Simulation summary

Sr7Mg16CdP16 (space group P-3m1)
functional: PBEsol
formation energy: -0.9 eV/atom

ScSn$_6$Te$_8$ (space group R-3, #148)
functional: r2SCAN+rVV10
density: 5.74 g/cm³
energy above competing phases: 103 meV/atom
cohesive energy: 3.37 eV/atom
states at Fermi level: 0.42 per eV per atom

NaTbP2S6 (space group P-1)
functional: r²SCAN
density-of-states mass of the electrons: 1.23 mₑ
density-of-states mass of the holes: 4.49 mₑ
electrons' least distance to the next band, among the states near their edge: 0.33 eV
electron mass in the lightest direction: 0.71 mₑ
electron mass in the heaviest direction: 1.85 mₑ
distance from the electrons' edge to the other spin's: 0.00 eV

NdMn$_4$Si$_2$ (space group Cmmm, #65)
functional: r²SCAN
remark: 4f moments left out
largest atomic moment: 3.71 μB
magnetisation: 0.00 T
size of the spin polarisation at Fermi level: 0.00 %

BaZnS$_2$ (space group Pnma, #62)
functional: r²SCAN
formation energy: -1.7 eV/atom

Li$_4$SrCu$_2$ (131) (space group Cmmm, #65)
functional: r²SCAN
work function: 3.2 eV

L12 ScPt$_3$ (211)
functional: r2SCAN+rVV10
surface energy: 2.6 J/m2

Ag$_8$In$_8$PTe$_7$Se$_8$ (space group C2, #5)
functional: HSEsol
magnetic moment: 0.0 μB/atom

LaFeGeH (space group P4/nmm, #129), neutral vacancy on the La sublattice
functional: r²SCAN
change of the net moment by a vacancy: 0.00 μB

Nd$_2$Nb$_3$Si$_4$ (110) (space group P2$_1$/c, #14)
functional: r²SCAN
surface energy: 1.8 J/m2

Ca$_2$MnSi$_2$O$_7$ (001) (space group P-42$_1$m, #113)
functional: r²SCAN
surface energy: 1.1 J/m2

CaNbB$_4$ (space group P6/mmm, #191)
functional: PBEsol
formation energy: -0.6 eV/atom

ZrTi$_2$Ge (space group Cmcm, #63)
functional: r2SCAN+rVV10
volume: 18 Å³/atom

TbPdSn (space group P-62m, #189)
functional: r²SCAN
shear modulus: 49 GPa
Young's modulus: 127 GPa

Ti$_7$V(CO$_3$)$_{16}$ (space group P-1, #2)
functional: r²SCAN
density: 2.69 g/cm³
energy above competing phases: 51 meV/atom
cohesive energy: 6.04 eV/atom

Bi$_3$NbO$_7$ (space group C222$_1$, #20), start: r²SCAN
functional: G₀W₀@r2SCAN
least direct gap by G0W0 from r2SCAN: 3.28 eV
excess of the least direct gap over the band gap by G0W0 from r2SCAN: 0.07 eV

DyAuGe (space group P63mc)
functional: r²SCAN
bulk modulus: 104 GPa

perovskite KZnF$_3$ (space group Pm-3m, #221)
functional: r2SCAN+rVV10
shear modulus: 41 GPa
Young's modulus: 108 GPa
measured: shear modulus 39.2 GPa (perovskite, 295 K, Hill average of measured single-crystal constants, ultrasonic pulse)

Ca$_2$Ga$_2$S$_5$ (space group P-3m1, #164)
functional: r²SCAN
electronic permittivity by r2SCAN: 5.10

Zr$_3$Sb$_4$O$_{12}$ (space group Ccc2, #37)
functional: HSE06
volume: 15 Å³/atom

FeCo6Si3 (space group P21/m)
functional: r²SCAN
bulk modulus: 235 GPa

CsNb$_3$O$_8$ (space group P2$_1$/m, #11)
functional: r²SCAN
density: 4.46 g/cm³
energy above competing phases: 57 meV/atom
cohesive energy: 6.36 eV/atom

Ba$_3$Fe$_2$O$_6$ (space group I4/mmm, #139)
functional: r2SCAN+rVV10
magnetic moment: 0.0 μB/atom

Rh$_6$SnSb (space group Fm-3m, #225)
functional: r²SCAN
density: 11.76 g/cm³
energy above competing phases: 33 meV/atom
cohesive energy: 5.03 eV/atom
states at Fermi level: 0.81 per eV per atom